## rhombohedral Cu<sub>2</sub>MgSn<sub>3</sub>S<sub>8</sub> (R-3m, No. 166), hole transport
HSE06+SOC results
S at carrier concentration 1e+18 cm⁻³ and T = 600 K: 754 μV K⁻¹
S at carrier concentration 1e+19 cm⁻³ and T = 600 K: 556 μV K⁻¹
S at carrier concentration 1e+20 cm⁻³ and T = 600 K: 358 μV K⁻¹
S at carrier concentration 1e+21 cm⁻³ and T = 600 K: 164 μV K⁻¹

## BiB3O6 (Pca21), electrons
HSE06+SOC results
S at carrier concentration 1e+18 cm⁻³ and T = 900 K: -722 μV K⁻¹
S at carrier concentration 1e+19 cm⁻³ and T = 900 K: -524 μV K⁻¹
S at carrier concentration 1e+20 cm⁻³ and T = 900 K: -327 μV K⁻¹
S at carrier concentration 1e+21 cm⁻³ and T = 900 K: -143 μV K⁻¹

## amorphous Fe<sub>0.76</sub>P<sub>0.15</sub>B<sub>0.09</sub>
DFT (r2SCAN) results
remark: a learned potential made the glass
Young's modulus: 154.832 GPa

## orthorhombic Ti<sub>2</sub>TaIr<sub>3</sub> (Pmma, No. 51)
DFT (r2SCAN) results
(V<sub>xx</sub> − V<sub>yy</sub>)/V<sub>zz</sub> at the Ta site: 0.18

## orthorhombic ScSbTe<sub>3</sub> (Pnma, No. 62)
HSE06+SOC results
S<sub>c</sub> (undoped, 600 K): -125 μV K⁻¹

## orthorhombic AuZn<sub>2</sub> (Pnma, No. 62)
DFT (r2SCAN) results
V<sub>zz</sub>(Au): 8.24 ×10²¹ V/m²
(V<sub>xx</sub> − V<sub>yy</sub>)/V<sub>zz</sub> at the Au site: 0.16
magnitude of the Au quadrupole coupling constant: 109 MHz
maximum gold nuclear quadrupole resonance (NQR) frequency: 54.7 MHz

## Pt2ZrGe (Cmcm)
DFT (r2SCAN) results
(V<sub>xx</sub> − V<sub>yy</sub>)/V<sub>zz</sub> at the Ge site: 0.25

## cubic Mg<sub>4</sub>P<sub>6</sub>N<sub>12</sub>S (I-43m, No. 217), at 600 K
DFT (r2SCAN) results
cutoff frequency for 50% of the phonon heat transport: 76 cm-1
cutoff frequency for 90% of the phonon heat transport: 199 cm-1

## monoclinic Na<sub>3</sub>Li<sub>2</sub>IrO<sub>6</sub> (C2/m, No. 12)
DFT (r2SCAN) results
Fermi-level density of states g(E<sub>F</sub>) in the presence of SOC: 0.29 per eV per atom

## monoclinic BaSr<sub>2</sub>F<sub>7</sub> (C2/m, No. 12)
r2SCAN shifted to the HSE06 gap results
Abbe value: 3.0

## tetragonal Hf<sub>3</sub>Fe<sub>2</sub>Ir (P4/mmm, No. 123), 193Ir Mössbauer effect
DFT (r2SCAN) results
quadrupolar splitting for Ir: -1.92 mm/s
V<sub>zz</sub>(Ir): -12.4 ×10²¹ V/m²
(V<sub>xx</sub> − V<sub>yy</sub>)/V<sub>zz</sub> at the Ir site: 0.00

## sulphotsumoite (Bi<sub>3</sub>Te<sub>2</sub>S), hole transport
HSE06+SOC results
peak thermoelectric power factor per relaxation time at 300 K: 8.3 ×10¹⁰ W/(m K² s)
peak thermoelectric power factor per relaxation time at 600 K: 6.6 ×10¹⁰ W/(m K² s)
peak thermoelectric power factor per relaxation time at 900 K: 4.3 ×10¹⁰ W/(m K² s)

## Fm-3m PbSe(100) on P42/mnm SnO2(100)
r2SCAN+rVV10 with HSE06 band edges results
remark: this method missed its lab check
conduction-band edge of the film above that of the substrate: 0.91 eV

## orthorhombic PbUO<sub>4</sub> (Pbcm, No. 57), antisite Pb on the U sublattice (PbU), in the growth that favours it most
r2SCAN with HSE06 band edges results
ΔE<sub>f</sub>(q = +2) with the Fermi energy at the VBM: 2.85 eV
ΔE<sub>f</sub>(q = 0) with the Fermi energy at the VBM: 3.77 eV
ΔE<sub>f</sub>(q = -2) with the Fermi energy at the VBM: 4.37 eV

## Rb2AgAuCl6 (I4/mmm)
r2SCAN+rVV10 shifted to the HSE06 gap results
optical absorption coefficient for vertical transitions at a wavelength of 589 nm: 36 per μm

## monoclinic Cu<sub>6</sub>AuSi<sub>2</sub> (C2/m, No. 12), 197Au Mössbauer effect
DFT (r2SCAN) results
quadrupolar splitting for Au: -2.88 mm/s
V<sub>zz</sub>(Au): -25.4 ×10²¹ V/m²
(V<sub>xx</sub> − V<sub>yy</sub>)/V<sub>zz</sub> at the Au site: 0.66

## rhombohedral Sr<sub>3</sub>Fe<sub>2</sub>O<sub>8</sub> (R-3m, No. 166)
r2SCAN+SOC results
magnetocrystalline anisotropy coefficient: 0.66 MJ/m³
anisotropy energy E<sub>ani</sub>: 0.36 meV per magnetic atom

## monolayer SnS on Y(0001)
r2SCAN+rVV10 results
remark: the sheet didn't stay whole
interlayer distance: 1.981 Å

## monoclinic Ba<sub>3</sub>AsN (C2/m, No. 12)
HSE06+SOC results
intrinsic σ/τ along the most conductive axis at 900 K: 0.00038 ×10¹⁸ per Ω m s
undoped electrical conductivity normalised by relaxation time τ (second principal axis, 900 K): 0.00033 ×10¹⁸ per Ω m s
smallest principal value of intrinsic σ/τ at 900 K: 0.00026 ×10¹⁸ per Ω m s

## AgPd2AuF8 (P-1), 197Au Mössbauer spectrum
r2SCAN+rVV10 results
quadrupolar splitting for Au: -1.36 mm/s
V<sub>zz</sub>(Au): -12.7 ×10²¹ V/m²
(V<sub>xx</sub> − V<sub>yy</sub>)/V<sub>zz</sub> at the Au site: 0.18

## orthorhombic CuMgVO<sub>4</sub> (Cmcm, No. 63), Mo atom occupying a vanadium lattice site (Mo<sub>V</sub>), in the growth that favours it most
r2SCAN with HSE06 band edges results
remark: further charges may be stable
ΔE<sub>f</sub>(q = +1) with the Fermi energy at the VBM: -0.11 eV
ΔE<sub>f</sub>(q = 0) with the Fermi energy at the VBM: 1.63 eV
ΔE<sub>f</sub>(q = -1) with the Fermi energy at the VBM: 5.12 eV

## monoclinic Mg<sub>2</sub>MnTi<sub>2</sub>S<sub>6</sub> (C2/m, No. 12)
DFT (r2SCAN) results
46 component of the elastic stiffness tensor in Voigt notation: 4.9 GPa

## rhombohedral CaGe(SO<sub>4</sub>)<sub>3</sub> (R3c, No. 161), at 300 K
DFT (r2SCAN) results
upper cut-off frequency enclosing 90% of the integrated spectral thermal conductivity κ(ω) for 100 nm grains: 270 cm-1

## Ca3SnTe4 (P4/mmm)
r2SCAN+rVV10 shifted to the HSE06 gap results
refractive index at 589 nm: 2.37

## ZnO (0001) contacted by ErAs
DFT (r2SCAN) results
areal energy density of the interface: -1.62 J/m²

## monoclinic La<sub>4</sub>AuSeS<sub>2</sub> (P2/m, No. 10)
r2SCAN+rVV10 results
V<sub>zz</sub>(Au): -15.1 ×10²¹ V/m²
(V<sub>xx</sub> − V<sub>yy</sub>)/V<sub>zz</sub> at the Au site: 0.73
magnitude of the Au quadrupole coupling constant: 200 MHz
maximum gold nuclear quadrupole resonance (NQR) frequency: 109 MHz

## tetragonal NbRuPt<sub>2</sub> (P4/mmm, No. 123)
DFT (r2SCAN) results
magnitude of the Ru quadrupole coupling constant: 28.6 MHz
maximum ruthenium nuclear quadrupole resonance (NQR) frequency: 8.59 MHz
V<sub>zz</sub>(Pt): 5.49 ×10²¹ V/m²
(V<sub>xx</sub> − V<sub>yy</sub>)/V<sub>zz</sub> at the Pt site: 0.31

## rhombohedral BaGeF<sub>6</sub> (R-3m, No. 166), Pm atom occupying a Ba lattice site (PmBa), in the growth that favours it most
r2SCAN with HSE06 band edges results
ΔE<sub>f</sub>(q = +1) with the Fermi energy at the VBM: -4.29 eV
ΔE<sub>f</sub>(q = -1) with the Fermi energy at the VBM: 8.17 eV

## YAG (Y<sub>3</sub>Al<sub>5</sub>O<sub>12</sub>) (Ia-3d, No. 230), Ti atom occupying an Y lattice site (TiY), in the growth that favours it most
r2SCAN with HSE06 band edges results
formation energy with the Fermi level at midgap: 0.76 eV

## tetragonal EuHI (P4/nmm, No. 129)
r2SCAN+SOC results
Eu orbital moment for magnetization along the c axis: -0.038 μ_B
I orbital moment for magnetization along the c axis: 0.004 μ_B
Eu orbital moment for magnetization along the a axis: -0.027 μ_B

## PdAuBi2 (P-3m1)
DFT (r2SCAN) results
V<sub>zz</sub>(Au): -17.7 ×10²¹ V/m²
(V<sub>xx</sub> − V<sub>yy</sub>)/V<sub>zz</sub> at the Au site: 0.00

## LaMg3Bi3 (R-3)
r2SCAN+rVV10 and r2SCAN results
electron-polaron mass m<sub>pol</sub>: 0.57 m_0